Computed values

formula; space group; theory; remark; magnetic moment per atom [μB/atom]
Hf1 Mo1 O6 Ta1; P-31c, no. 163; r²SCAN+U+rVV10; -; 0.0
Cu2 P2 Ti1; P-3m1, no. 164; r2SCAN meta-GGA; -; 0.0
Li3 Na1 Se3 Te1 Ti1; Pnma, no. 62; r²SCAN+rVV10; -; 0.0
CdZnSn2O6; Ibca; r2SCAN meta-GGA; -; 0.0
Ag1 Cl1 Cs1 Rb1 Se1; Cmc21, no. 36; optB86b-vdW; -; 0.0
VTe2; P-3m1; r²SCAN+rVV10; -; 0.0
Mg3Be4Te7; C2; r²SCAN+rVV10; -; 0.0
B2 In1 Nb6 O11; P-3m1, no. 164; r2SCAN meta-GGA; -; 0.0
In1 N3 Sn1 Zn1; Cc, no. 9; r²SCAN+rVV10; -; 0.0
Zn15Ti16RuO48; R3; r²SCANh; -; 0.0
Ge1 Ti3; I4/mmm, no. 139; r2SCAN meta-GGA; -; 0.0
ordered Hf0.5Zr0.5Ni3; P-6m2, no. 187; r2SCAN meta-GGA; -; 0.0
B4 Os1 W1; Pmmn, no. 59; r2SCAN meta-GGA; -; 0.0
Tl4Zr3O12; P-1; r2SCAN meta-GGA; -; 0.0
Er1 Pt1; Pm-3m, no. 221; r2SCAN meta-GGA; 4f moments left out; 0.0
As8 Ge6 Mg1 Zn2; P4332, no. 212; r2SCAN meta-GGA; -; 0.0
B4 Pt2 Ta3; Immm, no. 71; r2SCAN meta-GGA; -; 0.0
B1 C6 N1 Si8; P21/m, no. 11; r2SCAN meta-GGA; -; 0.0
Cs2K2MgIn2As4; Pbcm; r²SCAN+rVV10; -; 0.0
N8 W7; Cmmm, no. 65; r2SCAN meta-GGA; -; 0.0
Br1 C2 Hf1 Nb9 P7 S1; R3m, no. 160; r²SCAN+D4; -; 0.0
Ac1 Mo2 N9 W4; Cm, no. 8; r2SCAN meta-GGA; -; 0.0
Na6(BO4)(BO3); P21; HSE06 hybrid DFT; -; 0.0
Ni4 Pd4 W3; C2/m, no. 12; r2SCAN meta-GGA; -; 0.0
Br1 I1 Mg4 P2; I-42m, no. 121; r²SCAN+rVV10; -; 0.0
LiVMo2S6; P63/mcm; r2SCAN meta-GGA; -; 0.0
N6 Rb1 Sc2 Ti3; P3m1, no. 156; r2SCAN meta-GGA; -; 0.0
Co3 Na1 O6; Cmcm, no. 63; r2SCAN meta-GGA; the magnetic order is undecided; 0.0
Ba1 Ge1 O5 Sr2; I4/mcm, no. 140; HSE06 hybrid DFT; -; 0.0
Na2Ca(O2)2; C2/c; r2SCAN meta-GGA; -; 0.0
CsSrBr3; Pnma; r2SCAN meta-GGA; -; 0.0
B7 La1 N7 Na1 Pb1 Rh6 Te12; P3, no. 143; r²SCAN+rVV10; -; 0.0